Formula & Symmetry & Case & Functional & Remark & Work function [eV] \\
\hline
Pd$_5$Ni$_7$ & - & (100)-oriented slab, ~12 Å thick ({10-12} of the parent hexagonal lattice), outermost Pd replaced by Fe & PBEsol & - & 4.86 \\
HfZrS$_2$Te$_2$ & - & ultrathin sheet & PBEsol & - & 5.04 \\
rhombohedral ScSnO$_2$ & R$\bar{3}$m, no. 166 & (11$\bar{2}$0) face, 9.6-Å-thick slab & HSE06 & - & 3.43 \\
orthorhombic MoCo$_3$ & Pmmn, no. 59 & (100) face, 8.0-Å-thick slab & r2SCAN & doubtful & 4.92 \\